Computed values

HSE06 (relaxed in HSE06) predicts that H_i defect in amorphous Ga-Zn oxide, cation ratio Ga:Zn = 1:5 (sample #2 (150 atoms), Fermi level at the CBM, relative to ½H2) (remark: a learned potential made the glass; the activation energy is too high, to judge by measurements) has a lowest formation energy plus long-range migration barrier (charge +1) of 0.47 eV.
DD-PBE0 gives oxygen vacancy (V_O) in a-Ga2O3 (sample #5 (180 atoms), Fermi level at the CBM, relative to ½O2) (remark: a learned potential made the glass; not checked against measurements) a lowest formation energy plus long-range migration barrier (charge +2) of 6.43 eV.